First-principles data

1. MoOF* → MoF* + O* on Mo(111): rev-vdW-DF2 (remark: this method missed its lab check) barrier height from the adsorbed reactant to the transition state 0.81 eV
2. BHCl* → BCl* + H* on Ru(0001): rev-vdW-DF2 (remark: this method missed its lab check) barrier height from the adsorbed reactant to the transition state 0.03 eV